DFT results

Task: estimate the r²SCAN+rVV10 result for the reaction O-H* + Mo(cht)(CO)3 → O-Mo(CO)3(cht·H)* (Mo(cht)(CO)3 = tricarbonyl(cycloheptatriene)molybdenum) on OH- and NH-terminated β-Si$_{3}$N$_{4}$(0001) (6.0 OH/nm², 6.0 NH/nm²) (1.50 nm² cell) (remark: this method missed its lab check on barriers; the slab has a lower form).
Answer: activation energy from the adsorbed state 1.29 eV and ΔE‡ relative to the separated reactants 0.46 eV

Task: estimate the ωB97M-V//ωB97X-D3(BJ) result for the gas-phase dissociative electron attachment e⁻ + InMe2(SMe) → InMe2⁻ + SMe (remark: not checked against measurements).
Answer: thermodynamic energy threshold E$_{thr}$ at 0 K 1.91 eV

Task: estimate the HSE06 on r²SCAN geometries result for an O atom (bonded to 1 In, 1 Ga and 2 Zn; 3.28 Å from the defect) at interstitial H (charge +1; as a hydroxyl; nearest metals Zn at 2.5 Å, Ga at 2.5 Å, In at 2.6 Å, In at 3.4 Å and In at 3.4 Å) in glassy InGaZnO$_{4}$ (remark: such values missed their lab check; a learned potential made the glass).
Answer: electric quadrupole coupling constant C_Q of the O-17 nucleus 3.66 MHz

Q: What does binary-encounter-Bethe (BEB) theory on Hartree-Fock orbitals with an ωB97M-V threshold give for gaseous BHCl (name: chlorohydridoboron) (remark: not checked against measurements)?
A: The total electron-impact ionization cross section Q$_{ion}$(10 eV) is 0.159 Å², the total electron-impact ionization cross section Q$_{ion}$(12 eV) is 0.379 Å², the total electron-impact ionization cross section Q$_{ion}$(15 eV) is 0.871 Å², the total electron-impact ionization cross section Q$_{ion}$(20 eV) is 2.18 Å², the total electron-impact ionization cross section Q$_{ion}$(30 eV) is 3.98 Å² and the total electron-impact ionization cross section Q$_{ion}$(50 eV) is 5.33 Å².

Q: What does ωB97M-V//ωB97X-D3(BJ) give for the gas-phase unimolecular decomposition of the FeCl(CO) cation to the FeCl cation and neutral CO (remark: not checked against measurements)?
A: The energy change on dissociation at 0 K is 1.36 eV.

Q: What does transition-state theory on ωB97M-V//r²SCAN+rVV10 give for bis(ethylcyclopentadienyl)ruthenium adsorbed on a full inhibitor layer of aniline (bound by aniline + OH* → C6H6N* + H2O; 3.9 per nm²), less one molecule per cell, on amorphous Ta2O5 with 4.7 OH per nm² (1.27 nm² cell, gas at 10 Pa) (remark: not checked against measurements; crowded by its periodic images; one patch of a glass that a learned potential made; the slab has a lower form; with estimated vibrations)?
A: The log10 of the equilibrium fractional coverage by the intact molecule at 250 °C, ignoring reactions is -7.1.

Q: What does CCSD(T)//ωB97X-D3(BJ) give for the removal of one hydrogen atom from an isolated Si$_{2}$H$_{3}$ molecule to leave SiH$_{2}$Si (parent molecule: disilenyl radical) (remark: not checked against measurements)?
A: The dissociation energy at 0 K is 2.65 eV.

Q: What does r²SCAN with HSE06 band edges + a polaron self-interaction correction give for a substitutional Zn impurity at the Ge site (Zn$_{Ge}$) in argutite (GeO$_{2}$) (in the growth that favours it most, with chemical potentials relative to the elements of -2.32 eV for Zn and -3.25 eV for Ge) (remark: not checked against measurements)?
A: The defect formation energy of the -1 charge state for E$_{F}$ at the valence band edge is 4.47 eV.

Task: estimate the PBEsol ΔSCF on r²SCAN+rVV10 geometries result for a surface Al atom (bonded to 6 Ru and 3 Al, and to Ti of the adsorbate; 0.2 Å below the adsorbate-free surface's top heavy atom; one of 2 alike) beside intact adsorbed TiI4 on clean RuAl(110) surface (coverage 1.00 per nm²) (remark: its lab check passed, but had no case like this; partly dissociated, with a bond stretched by over 18%; at best metastable, as a reacted form is lower).
Answer: Al 2p3/2 BE shift from the substrate signal -0.05 eV

Q: What does ωB97M-V/SMD//B3LYP-D4 give for the reaction of Si(OSiH$_{3}$)$_{2}$(OCH$_{3}$)–OSiH$_{3}$ (model compound for SiO$_{2}$) with HF and the H$_{3}$O⁺ ion that cleaves the Si–O linkage in water (3 further explicit waters, etchant at 1 mol/L, its parts already together, associative path) (remark: this method missed its lab check)?
A: The electronic energy of the exit-channel complex relative to the separated-reactant asymptote is -54.9 kJ mol⁻¹.

Task: estimate the PBE0-D3(BJ) result for gaseous Sn(iPr-amd)2 (iPr-amd: N,N'-diisopropylacetamidinato).
Answer: shortest Sn-N bond in the coordination sphere of the central atom 2.196 Å, longest Sn-N bond length, centre to ligand 2.402 Å, IAO charge on the central Sn 0.68 e and Bader charge of the central Sn atom 1.23 e

Task: estimate the PBEsol ΔSCF on r²SCAN geometries result for an N atom (bonded to 4 Ti at 1.98 to 2.19 Å and 1 La at 2.50 Å; bonded to the added La; in the electrode's outer plane) at La on Ti's site (0.5 Å outside the electrode's outer plane) in a stack of monoclinic HfO2(010) between TiN(001) electrodes with 3.7 more O per nm² (remark: atoms' shifts narrowly missed their lab check; one small model of the interface).
Answer: N 1s core-level binding energy referenced to E$_{F}$ and calibrated against one experimental peak 396.41 eV, ΔBE of N 1s (reference: mean line inside the electrode, defect absent) -0.97 eV, initial-state contribution to the N 1s core-level shift relative to the mean line position inside the electrode without the defect -0.91 eV and ΔE$_{B}$(N 1s), final-state component, with zero at the mean line inside the electrode of the defect-free stack -0.06 eV